Computed values

Ag3Sc3ZrTe8 (R-3m) / r2SCAN+rVV10 shifted to the HSE06 gap / theoretical blueshift of the absorption onset from the bandgap 0.35 eV / direct absorption onset at α = 10 μm⁻¹ 1.72 eV / linear absorption coefficient (direct transitions, 589 nm) 44 per μm / ideal solar cell efficiency for a 0.5 μm thick absorber with direct absorption only 15.7 %
Mo₂RhIr (Pmm2) / r2SCAN / ρλ along the worst axis 7.85 ×10⁻¹⁶ Ω m²